DFT results

According to DFT-PBE, Heusler LiAg2Sn has a ΔE_f of -0.23 eV per atom.

According to DFT-PBEsol, inverse perovskite Ti3InC has a ΔE_f of -0.62 eV per atom.

At the DFT-r2SCAN level, rhombohedral KCr(CO3)2 [R-3] shows a ΔE_f of -1.87 eV per atom.

At the DFT-r2SCAN level, monoclinic BaPbLaI7 [C2/m] shows a ΔE_f of -1.49 eV per atom.

According to HSEsol, Sr3SbBr3 [R-3c] has a ΔE_f of -1.89 eV per atom.

According to r2SCAN+rVV10, tetragonal NaTlF4 [I4_1/amd] has a ΔE_f of -2.42 eV per atom.

At the r2SCANh level, monoclinic MnF3 [C2/m] shows a ΔE_f of -2.79 eV per atom. As measured, MnF3 (C2/c) has a formation enthalpy of -1071 kJ/mol (298.15 K).

According to r2SCAN+U, Li2CrO3 [Fdd2] has a ΔE_f of -2.23 eV per atom.

At the DFT-r2SCAN level, LiTlWO4 [F-43m] shows a ΔE_f of -2.03 eV per atom.

At the DFT-r2SCAN level, tetragonal Rb2LiYSb2 [P-4m2] shows a ΔE_f of -0.90 eV per atom.

At the r2SCAN+rVV10 level, CsLuSnS4 [C2/m] shows a ΔE_f of -1.41 eV per atom.

According to DFT-r2SCAN, tetragonal Ra4Sr2Bi2O11 [I4/mmm] has a ΔE_f of -2.26 eV per atom.